Calculated properties

Q: What does rev-vdW-DF2 give for the band of the Hf-O stretch of O bonded to Hf and Si (mixed with the bend of SiH bonded to Hf and two O; the lower in wavenumber of 2 such; one mode per cell) at the reacting site after the step O-H* + SiH3(NSi2H6) → O-SiH3* + disilazane on hydroxylated monoclinic HfO2(-111), with 2.3 terminal OH and 2.3 bridging OH per nm² (1.3 nm² cell) (remark: the product may have lower forms)?
A: The average interatomic distance in the bonds that stretch is 2.041 Å.